First-principles data

PbCdBr$_4$ (P2/m), isolated sheet, 1-layer-thick film by GLLB-SC → computed band gap 4.6 eV
wurtzite GaAs, (10-10) surface plane, film thickness 10.6 Å by HSE06@PBE → computed band gap 1.4 eV [experiment: bulk GaAs (cubic, F-43m): band gap = 1.35 eV]